Task: estimate the hybrid DFT (HSE06) result for rhombohedral HfTaC₂ (space group R3̄m).
Answer: density 13.65 g/cc and energy above the lowest-energy combination of other phases -15 meV atom⁻¹
Experimentally, Ta0.5Hf0.5C (alloy, rock salt, Fm-3m) has a density of 13.6 g/cm³ (X-ray diffraction).

Task: estimate the r²SCAN+rVV10 result for triclinic H₂BPO₅ (space group P1).
Answer: V/N 9 Å^3/atom

Q: What does evGW0 give for cubic LiTaIrGa (space group F4̄3m)?
A: The calculated E_g is 1.2 eV.

Task: estimate the DFT (r2SCAN) result for the (111) surface of cubic IrAlGe (space group F4̄3m).
Answer: surface energy 1.1 J/m²

Q: What does r²SCAN+rVV10 give for NbPt3 (space group I4/mmm)?
A: The heat of formation is -0.7 eV atom⁻¹.

Task: estimate the DFT (r2SCAN) result for the (210) surface of cubic Li₂ZnF₄ (space group Fd3̄m).
Answer: surface energy 0.7 J/m²

Q: What does r²SCAN+rVV10 give for trigonal CaPb₂ZnTe₂O₁₂ (space group P3̄)?
A: The V/N is 13 Å^3/atom.

Task: estimate the DFT (r2SCAN) result for monoclinic BeInAlSiN₄ (space group Pc).
Answer: net magnetic moment μ 0.0 μB/atom